Simulation summary

We ran BEEF-vdW on Ca3Ag3Zn8 (Immm) (compare: mixture) (remark: relaxed again to a volume 10% larger than its try's) and found that its formation energy in BEEF-vdW is -0.255 eV per atom, its spread of the formation energy over BEEF-vdW's ensemble is 0.077 eV per atom, its spread of the energy above the mixture of its competing phases is 16 meV per atom and its share of the ensemble in which it lies below the mixture of its competing phases is 57 %.